Simulation summary

compound; symmetry; functional; result
tetragonal Ni2MnAl; I4/mmm; r²SCAN; "magnetisation 1.17 T; spin polarisation at Fermi level -21 %"
tetragonal Na2Al(OH)4Cl; P4/nmm; r²SCAN + SOC; "valence spin splitting 0.00 meV; valence spin splitting coefficient α 0.00 eV Å; conduction spin splitting 0.00 meV; conduction spin splitting coefficient α 0.00 eV Å"
monoclinic CaNp4O12; C2/m; r²SCAN shifted to the HSE06 gap; "refractive index at 589 nm (at 56° from a) 2.18; refractive index at 589 nm (along b) 2.27; refractive index at 589 nm (at 13° from c) 2.37"
orthorhombic Zr3Co2Ir; Cmmm; r²SCAN; "elastic constant (C11) 240 GPa; elastic constant (C12) 106 GPa; elastic constant (C13) 129 GPa; elastic constant (C22) 238 GPa; elastic constant (C23) 122 GPa; elastic constant (C33) 221 GPa"
monoclinic Na2CuHgF6; P21/c; r²SCAN shifted to the HSE06 gap; "refractive index at 589 nm (nearly perpendicular to the bc plane) 1.53; refractive index at 589 nm (along b) 1.54; refractive index at 589 nm (at 5° from c) 1.57"
orthorhombic Ba3In8Ge3; Immm; r²SCAN; volume 28.5 Å³ per atom
cubic NaTl2RuF6; Fm-3m; r²SCAN; net magnetic moment 0.00 μB per atom
tetragonal LaMgAu2Ga; I-4m2; r²SCAN; theoretical band gap with spin-orbit coupling 0.00 eV